Compound, Symmetry, Case, Theory, Softest optical mode frequency at q = 0 (negative if unstable) [cm-1]
WTa₂S₂Se₄, Cm, -, rVV10, 67.89
CdZn₃Te₄, P4̄m2, -1.6% biaxial strain in the (001) plane, DFT-PBEsol, 35.38
ScIrCoGa, F4̄3m, -, vdW-DF3-opt1, 176.0
InGa₃SbAs₃, Amm2, at 1 GPa, DFT (r2SCAN), 47.38